Computed values

| crystal | space group | system | functional | remark | hole effective mass (harmonic mean over directions) [m_0] |
|---|---|---|---|---|---|
| tetragonal CHN | I4mm | at 2 GPa | HSE06+D3 | doubtful | 2.228 |
| Mg2MnCl6 | C2/m, monoclinic | moments aligned ferromagnetically | DFT (LDA) | doubtful | 1.567 |
| BaSrSeTe | R3m, rhombohedral | - | DFT-PBEsol | - | 0.408 |
| Pb5Se2I6 | C2/m, monoclinic | - | r2SCAN+rVV10 | - | 1.504 |